First-principles data

* Mo2GaC MAX phase in P63/mmc, compare: mixture: BEEF-vdW against the same mixture relaxed again E(compound) − E(competing-phase mixture) in BEEF-vdW 7 meV per atom